intermetallic Mg6RhPd5 (Cmmm) | r2SCAN | average volume of magnesium atoms by Bader partitioning 5.4 Å³ | average volume of rhodium atoms by Bader partitioning 26.3 Å³ | average volume of palladium atoms by Bader partitioning 25.3 Å³